DFT results

formula	space group	case	theory	remark	energy of substitution [eV]
MgAg2Zn	Fm-3m	Au substituting for Mg, 1 in 8	PET-MAD-S 1.6 (machine-learned potential)	-	0.57
hafnium trisulfide	P2$_1$/m	aluminum atom occupying a hafnium lattice site, substituted fraction x = 1/8	r²SCAN+D3(BJ)	-	4.00
Ba2AgZn3Sb4	C222	Pb substituting for Sb (site 1 of 3), 1 in 12	PBEsol+D3(BJ)	doubtful: it includes the strain energy of another functional's geometry	0.45
D022 vanadium trialuminide	I4/mmm	bismuth atom occupying an aluminum lattice site (site 1 of 2), substituted fraction x = 1/27	BEEF-vdW	doubtful: it includes the strain energy of another functional's geometry	3.36
N6 Ti1 Zr5	C2/m	hafnium atom occupying a zirconium lattice site (site 1 of 3), substituted fraction x = 1/15	PET-OMat-S (machine-learned potential)	-	-0.06
Hf3CuGa3	C2/m	Ta substituting for Hf (9-fold site), 1 in 18	vdW-DF-cx	doubtful: it includes the strain energy of another functional's geometry	0.92
Mn1 N4 P1 Zn2	Fmm2	aluminum atom occupying a zinc lattice site, substituted fraction x = 1/8	GGA-PBEsol	-	-2.43
nickel orthosilicate	Fd$\bar{3}$m	copper atom occupying a silicon lattice site, substituted fraction x = 1/4	GGA-PBEsol	-	5.72
Co1 Ni9 Pt2	P4/mmm	gallium atom occupying a platinum lattice site, substituted fraction x = 1/8	r²SCAN	-	-0.62
Hg2ZnTe3	P3m1	Li substituting for Hg (site 1 of 2), 1 in 8	r²SCAN	-	-1.08
C1 Co1 La1	P4$_2$/mmc	strontium atom occupying a lanthanum lattice site, substituted fraction x = 1/8	MACE-MPA-0 (machine-learned potential)	-	1.18
Au3 Cu1 Pd2	C2/m	cadmium atom occupying a palladium lattice site (site 1 of 3), substituted fraction x = 1/12	HSE	-	-0.79
As2 B3 Sb1	I$\bar{4}$m2	phosphorus atom occupying an arsenic lattice site, substituted fraction x = 1/10	r²SCAN	-	-0.53
Ag1 Cs2 Nb1 Se4	C2/c	iodine atom occupying a selenium lattice site, substituted fraction x = 1/16	HSE	-	0.87
Cd3 Mg1 Te4	Amm2	arsenic atom occupying a tellurium lattice site (next to 2 Cd and 2 Mg), substituted fraction x = 1/16	GGA-PBEsol	-	1.67
W2Mo7Pt3	Pm	Hf substituting for W (site 2 of 2), 1 in 4	r²SCAN+SOC	doubtful: it includes the strain energy of another functional's geometry	-0.79
Mo2 O9 Zn3	P2$_1$/m	cadmium atom occupying a molybdenum lattice site (site 2 of 2), substituted fraction x = 1/4	vdW-DF2	doubtful: it includes the strain energy of another functional's geometry	11.42
CrFeAs	P-62m	Ni substituting for Cr, 1 in 9	HSE	not the ground state; doubtful: it includes the strain energy of another functional's geometry	-0.99
Hf2IrNi3Si4	P-4m2	V substituting for Hf, 1 in 8	GGA-PBEsol	-	2.17
Al5 Mo2 Ru1	P4/mmm	silver atom occupying a ruthenium lattice site, substituted fraction x = 1/4	HSE	doubtful: it includes the strain energy of another functional's geometry	0.35
Bi2 Sb1 Sc1 Te6	Pm	arsenic atom occupying a tellurium lattice site (site 1 of 6), substituted fraction x = 1/24	HSE06+D3(BJ)	doubtful	1.01
Ag1 La5 Sn2	I4/mmm	zinc atom occupying a silver lattice site, substituted fraction x = 1/4	HSE	-	-0.12
M'-LuTaO4	P2/c	V substituting for Ta, 1 in 4	HSE	doubtful: it includes the strain energy of another functional's geometry	2.33
S1 Se3 Te2 Zr3	P3m1	arsenic atom occupying a tellurium lattice site (site 1 of 2), substituted fraction x = 1/8	MACE-MPA-0 (machine-learned potential)	doubtful: it includes the strain energy of another functional's geometry	1.08
Al2 Pd1	Fm$\bar{3}$m	ruthenium atom occupying an aluminum lattice site, substituted fraction x = 1/32	PET-OMAD-S (machine-learned potential)	-	2.35
CaPb4S5	I4/m	Ga substituting for Pb, 1 in 12	vdW-DF2	-	0.96
Ga1 Pt6 Ti1	P4/mmm	gold atom occupying a platinum lattice site (next to 2 Ga, 8 Pt and 2 Ti), substituted fraction x = 1/24	r²SCAN	-	0.72
As8 Ga1 In7	I$\bar{4}$m2	tin atom occupying an indium lattice site (site 3 of 3), substituted fraction x = 1/14	HSE	doubtful: it includes the strain energy of another functional's geometry	1.06
chalcopyrite cadmium silicon arsenide	-	zirconium atom occupying a cadmium lattice site, substituted fraction x = 1/8	LDA	doubtful: it includes the strain energy of another functional's geometry	0.85
B1 Ni6 Si2	P31m	germanium atom occupying a silicon lattice site, substituted fraction x = 1/6	HSE	-	0.77
Ga1 Rh1 V6	Pm$\bar{3}$	silver atom occupying a rhodium lattice site, substituted fraction x = 1/4	GGA-PBEsol	-	2.47
Cd1 Te6 Zn5	P$\bar{4}$m2	lithium atom occupying a zinc lattice site (site 3 of 3), substituted fraction x = 1/10	TM	doubtful: it includes the strain energy of another functional's geometry	-0.18